Simulation summary

- ordered CrGaSe<sub>0.5</sub>S<sub>2.5</sub> [Cm]: r²SCAN+rVV10 ρ 4.050 g/cm3, mean nearest-neighbour distance 2.312 Å, cell length a 18.42 Å, lattice parameter b 3.623 Å, unit cell dimension c 5.935 Å, angle β between the conventional lattice vectors a and c 91.82 degrees
- Sc2VO5 [I-4]: HLE17 maximum local spin moment 1.318 μB
- Au<sub>3</sub>InSb [Pmmn]: DFT-r2SCAN D(E) averaged from about 0.4 eV below to about 0.4 eV above E<sub>F</sub> 0.373 states/eV per atom
- CuOSeY [P4/nmm], Pd-on-Cu substitution, 1 in 8: optB88-vdW calculated largest spacing between adjacent energy levels near the Fermi level 1.058 eV, calculated E<sub>gap</sub> (HOMO-LUMO) 0.000 eV [experiment: undoped CuOSeY (P4/nmm): optical gap = 2.58 eV (polycrystal, bulk sample)]
- Mg4PdAl [I422], (100) surface, 10.1 Å film: DFT-r2SCAN work function Φ 3.6 eV
- stishovite (O<sub>2</sub>Si), (0 0 1)-oriented surface, 9.4 Å film: DFT-HSE06 mean nearest-neighbour distance 1.708 Å, vertical distance between the film's topmost and bottommost nuclei 8.219 Å, separation of the closest pair of atoms 1.652 Å
- Co<sub>4</sub>Fe<sub>6</sub>NiPt [P4mm]: DFT-r2SCAN cell length a 2.802 Å, unit cell dimension c 18.15 Å
- ordered Hf<sub>0.5</sub>Zr<sub>0.5</sub>S<sub>0.5</sub>Se<sub>1.5</sub> [P-3m1], Bi-on-Hf substitution, 1 in 8: PET-OMat-S+D3(BJ) (machine-learned potential) energy of substitution 4.2 eV
- Ca<sub>2</sub>N<sub>3</sub>P [Cmce], (0 0 1)-oriented surface, 11.2 Å film: DFT (LDA) (remark: doubtful: it includes the strain energy of another functional's geometry) surface formation energy 1.4 J/m^2
- Ba3Au4 [Immm], (010) surface, 11.7 Å film: DFT-HSE06 work function Φ 2.5 eV
- Mg2PdAu6 [C2/m], (010) surface, 5.9 Å film: r²SCAN+SOC (remark: doubtful: it includes the strain energy of another functional's geometry) surface formation energy 1.3 J/m^2
- AlFe<sub>3</sub>Sc<sub>2</sub> [P6<sub>3</sub>/mmc]: DFT-PBEsol bulk modulus K 133 GPa
- Cr<sub>2</sub>GaS<sub>8</sub>Ti<sub>2</sub> [Imm2]: DFT-r2SCAN D(E) averaged from about 0.4 eV below to about 0.4 eV above E<sub>F</sub> 0.117 states/eV per atom, spin polarization around the Fermi energy 61.00 %, maximum local spin moment 2.801 μB
- CoMn<sub>4</sub>Ni<sub>3</sub> [Fmm2]: DFT-r2SCAN (remark: not the ground state; doubtful) bulk modulus K 284 GPa
- CoIrSc<sub>2</sub> [Fm-3m], neutral Sc vacancy, 32-atom cell, from the pure elements: DFT-PBEsol E<sub>form</sub> 4.3 eV
- CrCuS<sub>3</sub>Sr [P2<sub>1</sub>/m]: DFT-r2SCAN calculated largest spacing between adjacent energy levels near the Fermi level 0.509 eV, calculated E<sub>gap</sub> (HOMO-LUMO) 0.509 eV
- K3NaMo2O8 [P-3m1], N substituting for O (3-fold site), 1 in 24: DFT (LDA) (remark: doubtful: it includes the strain energy of another functional's geometry) energy of substitution 5.2 eV
- TiCl3 [C2/c], sheet, 1 layer: DFT-r2SCAN maximum local spin moment 0.878 μB
- B3 BeTe: DFT-HSE06 calculated largest spacing between adjacent energy levels near the Fermi level 2.698 eV, calculated E<sub>gap</sub> (HOMO-LUMO) 2.698 eV [experiment: band gap = 2.8 eV]
- Ni<sub>5</sub>Pd<sub>4</sub> [I4/mmm], (1 0 0)-oriented surface, 7.8 Å film: DFT-HSE06 net magnetic moment μ 0.7 μB/atom
- Br<sub>6</sub>Cs<sub>2</sub>GePb [I4/mmm], Cl-on-Br substitution, 1 in 18: DFT-HSE06 cell length a 8.151 Å, unit cell dimension c 11.53 Å, ⟨d<sub>NN</sub>⟩ (dopant site, 2-fold coordination) 2.774 Å, ΔV<sub>atom</sub>/V<sub>atom</sub> 0.093 %
- Nb2Tl5S4Cl9 [Immm], Pb substituting for Tl (6-fold site), 1 in 10: DFT-r2SCAN energy of substitution 1.0 eV
- Ge<sub>3</sub>HfO<sub>8</sub> [C2/m], Si-on-Ge substitution (site 2 of 2), 1 in 9: B1WC calculated largest spacing between adjacent energy levels near the Fermi level 3.773 eV, calculated E<sub>gap</sub> (HOMO-LUMO) 3.773 eV
- Hf2TaSn2Se10 [C2/m]: DFT-r2SCAN (remark: doubtful: it includes the strain energy of another functional's geometry) formation energy per atom -0.9 eV atom⁻¹